Calculated properties

formula	symmetry	case	theory	result
NbNiB	Cmcm	(010) surface	RPBE	DFT-RPBE adsorption energy E_ads of H -0.58 eV; RPBE adsorption energy of CH3 0.53 eV; RPBE-calculated ΔE_ads(H) − ΔE_ads(CH3) -1.12 eV
(111) SnPtMg surface	F-43m	-	RPBE	DFT-RPBE adsorption energy E_ads of H -0.24 eV; RPBE adsorption energy of OH -0.41 eV; RPBE-calculated ΔE_ads(H) − ΔE_ads(OH) 0.18 eV
Fe2VAl	Fm-3m	(110) surface	RPBE	DFT-RPBE adsorption energy E_ads of H -0.85 eV
ThAs	Fm-3m	(100) surface	RPBE	DFT-RPBE adsorption energy E_ads of H 0.27 eV; RPBE adsorption energy of CO -0.46 eV; RPBE-calculated ΔE_ads(H) − ΔE_ads(CO) 0.74 eV